ordered Mg$_{0.75}$Zn$_{0.25}$O [Pm$\bar{3}$m] | DFT-PBE | highest Gamma-point phonon wavenumber of the calculated cell: 501.6 cm^-1 | alloy formation enthalpy from the Fm$\bar{3}$m parent compounds MgO and ZnO: -3.860 meV/atom
(100) ordered Ta$_{0.4}$Nb$_{0.6}$N surface [C2], thickness t = 15.5 Å | TPSS (remark: doubtful: it includes the strain energy of another functional's geometry) | γ$_{surf}$: 3.3 J m⁻²
wurtzite zinc monoxide | GLLB-SC | computed bandgap: 2.3 eV [lab value: band gap 3.35 eV (300 K)]
(010) orthorhombic lanthanum orthotantalate surface, thickness t = 7.3 Å | CHGNet 0.3.0 (machine-learned potential) | γ$_{surf}$: 0.6 J m⁻²
FeMo$_{2}$Ni$_{2}$ [C2/m] | LAK (remark: not the ground state) | density of states within about 0.4 eV of the Fermi energy: 0.731 states/eV per atom | spin polarization near the Fermi level: -11.32 % | maximum local spin moment: 2.855 Bohr magnetons
(110) chalcopyrite silver aluminum diselenide surface, thickness t = 10.7 Å | DFT-PBEsol | CBM depth below vacuum: 4.2 eV
mercury(II) sulfide (HgS) [P3$_{2}$21], substitutional antimony on the sulfur site (Sb$_\text{S}$), 1 out of 12 | PBE+D3 | net magnetic moment of the simulation cell (spin only): 1 Bohr magnetons | maximum local spin moment: 0.827 Bohr magnetons
TaNbPdS6, sheet | DFT-PBEsol | mean nearest-neighbor separation: 2.390 Å | vertical distance between the top and bottom atoms: 3.656 Å | cell length a: 3.229 Å | lattice constant b: 17.98 Å | mean interatomic distance between tantalum and its 7 nearest neighbouring atoms: 2.488 Å | mean interatomic distance between niobium and its 7 nearest neighbouring atoms: 2.490 Å